First-principles data

| Crystal | Symmetry | Case | Method | Remark | Average electron effective mass [m_e] | expt. |
|---|---|---|---|---|---|---|
| Ba<sub>2</sub>BiNbO<sub>6</sub> | I4/m | - | TPSS | - | 0.60 | - |
| NaAlSi<sub>2</sub>O<sub>6</sub> jadeite | - | +1.5% (001) biaxial strain, out-of-plane dimension fixed | mBJ | - | 0.49 | - |
| AlBN<sub>2</sub> | P-4m2 | +2% (100) biaxial strain, out-of-plane dimension fixed | DFT (PBE) | - | 0.42 | - |
| WTeO<sub>6</sub> | P4cc | - | DFT (PBEsol) | doubtful: the gap is so narrow that the bands may be inverted | 0.31 | - |
| Pb2NiWO6 | Fm-3m | +1% uniaxial strain along [001] | DFT (PBEsol) | doubtful | 0.71 | - |
| body-centered tetragonal ZnO | - | - | DFT (PBEsol) | - | 0.15 | ZnO (P63mc): electron mass 0.24 m_e (298 K) |
| Hf2N2S | P63/mmc | - | DFT (PBE) | - | 0.44 | - |
| As<sub>4</sub>O<sub>4</sub>SeTe | C2/m | - | DFT (PBE) | doubtful: the gap is so narrow that the bands may be inverted | 0.32 | - |